Simulation summary

With SOGGA, we obtain for Cu substituting for Ti (12-fold site) in Te4Ti5 (I4/m, #87) (1 out of 15) a density of states within about 0.4 eV of the Fermi level of 0.855 states/eV per atom.

Calculations on As2GdNi4 (P42/mnm, #136) with HSE12s yield a density of states within about 0.4 eV of the Fermi level of 0.165 states/eV per atom, a spin polarisation near the Fermi level of 0.00 % and a largest spin moment on one atom of 7.058 μB.

Calculations on Fe6GeSi (P4/mmm, #123) with LDA yield a density of states within about 0.4 eV of the Fermi level of 1.183 states/eV per atom, a spin polarisation near the Fermi level of -47.45 % and a largest spin moment on one atom of 1.962 μB.

With HSE12s, we obtain for a neutral Zn vacancy defect (site 3 of 3) in Ba2PdPt3Zn4 (P-4m2, #115) (30 atoms per supercell) a density of states within about 0.4 eV of the Fermi level of 0.253 states/eV per atom.

Calculations on Sb substituting for Ge in GeLa3Se2 (C2/m, #12) (1 out of 5) with AM05 yield a density of states within about 0.4 eV of the Fermi level of 0.405 states/eV per atom.

Calculations on Mo3Ta4 (R-3m, #166) with OFR2 yield a density of states within about 0.4 eV of the Fermi level of 0.809 states/eV per atom.

With HSE06, we obtain for Si substituting for Ge in GaGe3Te4Y8 (R-3m, #166) (1 out of 6) a density of states within about 0.4 eV of the Fermi level of 0.307 states/eV per atom.

Calculations on CoCuIn (Cmcm, #63) with PBEsol yield a density of states within about 0.4 eV of the Fermi level of 0.766 states/eV per atom and a largest spin moment on one atom of 1.277 μB.

Calculations on a neutral Hf vacancy (site 3 of 4) in Hf2Se3Te (P3m1) (36-atom cell) with LDA yield a density of states within about 0.4 eV of the Fermi level of 0.164 states/eV per atom.

With PBEsol, we obtain for Nb substituting for vanadium in CoTa2V3 (R-3m, #166) (1 out of 12) a density of states within about 0.4 eV of the Fermi level of 1.081 states/eV per atom.

Calculations on Cu substituting for Au (5-fold site) in Au3GeSn4Sr2 (C222, #21) (1 out of 9) with HSE06 yield a density of states within about 0.4 eV of the Fermi level of 0.298 states/eV per atom.

Calculations on Sn substituting for Bi in Bi2MnO8Pd3 (P-1, #2) (1 out of 4) with HSE06 yield a density of states within about 0.4 eV of the Fermi level of 0.087 states/eV per atom, a spin polarisation near the Fermi level of 45.47 %, a net spin moment of the cell of 5 μB and a largest spin moment on one atom of 2.807 μB.

Calculations on Ga3SnV12 (Pmmm, #47) with r2SCAN+SOC yield a density of states within about 0.4 eV of the Fermi level of 1.286 states/eV per atom.

With PBEsol, we obtain for TaSi2 (P3112) a density of states within about 0.4 eV of the Fermi level of 0.307 states/eV per atom.

With r²SCAN, we obtain for BaNi4O8 (R-3m, #166) a density of states within about 0.4 eV of the Fermi level of 0.389 states/eV per atom, a spin polarisation near the Fermi level of 13.55 % and a largest spin moment on one atom of 1.649 μB.

With PBEsol, we obtain for a neutral Cu-on-Ti antisite defect (next to 5 Al, 7 Cu and 4 Ti) in AlCuTi (Amm2, #38) (36 atoms per supercell) a density of states within about 0.4 eV of the Fermi level of 0.816 states/eV per atom, a spin polarisation near the Fermi level of -3.13 %, a net spin moment of the cell of 6.755 μB and a largest spin moment on one atom of 0.818 μB.

With r²SCAN, we obtain for Ba4Cu3AuAs4 (Imm2) a density of states within about 0.4 eV of the Fermi level of 0.130 states/eV per atom and an energy of mixing from BaCuAs and BaAuAs in the P63/mmc structure of 4.746 meV/atom.

With optB88-vdW, we obtain for a neutral Sb vacancy defect (5-fold site) in CaPd4Sb3Sr2 (P-4m2, #115) (30 atoms per supercell) a density of states within about 0.4 eV of the Fermi level of 0.481 states/eV per atom.

With r²SCAN, we obtain for Ge3Nb2Si3W (C2, #5) a density of states within about 0.4 eV of the Fermi level of 0.297 states/eV per atom, a shear modulus (Hill average) of 140.3 GPa, a Young's modulus (Hill average) of 334.6 GPa, an energy of mixing from Nb2WSi6 and Nb2WGe6 in the C222 structure of 27.62 meV/atom, a Poisson's ratio (Hill average) of 0.192 and a longitudinal speed of sound in a polycrystal of 6.664 km/s.

With r²SCAN, we obtain for a neutral S-on-Se antisite defect (site 3 of 3) in Nb2SSe3 (P-6m2, #187) (36 atoms per supercell) a density of states within about 0.4 eV of the Fermi level of 0.708 states/eV per atom.

With PBEsol, we obtain for Na substituting for Nb in NbW2 (Fd-3m, #227) (1 out of 8) a density of states within about 0.4 eV of the Fermi level of 0.726 states/eV per atom.

Calculations on Ga2InMg5Y8 (I4mm, #107) (distant dopant pair) with PBEsol yield a density of states within about 0.4 eV of the Fermi level of 0.824 states/eV per atom and an interaction energy of the pair (negative for attraction) of 0.033 eV.

Calculations on CuMoNi2 (P4/mmm, #123) with HSE06 yield a density of states within about 0.4 eV of the Fermi level of 0.467 states/eV per atom.

Calculations on a neutral O vacancy defect (site 1 of 2) in FeO6Sb2 (P42/mnm, #136) (36 atoms per supercell) with r²SCAN yield a density of states within about 0.4 eV of the Fermi level of 0.180 states/eV per atom, a spin polarisation near the Fermi level of -68.23 %, a net spin moment of the cell of 17.21 μB and a largest spin moment on one atom of 3.787 μB.